Computed values

With PBEsol, we obtain for Ta₂NbRu₃ [P4/mmm] (remark: without LO-TO splitting) a highest zone-center phonon of 203 cm⁻¹.
With PBE0@PBE, we obtain for an ordered Ge₀.₂₅Si₀.₇₅(112̄0) slab [P3m1] (H-terminated 7.7 Å slab) an ionization energy of 5.53 eV.
Calculations on Fe₆AsP₂ [P6̄] with r²SCAN yield a magnetic moment of 1.11 μB per atom.
Calculations on a (100) film of ZrTiO4 (about 8 Å thick) with PBE+U yield an ionization energy of 6.62 eV.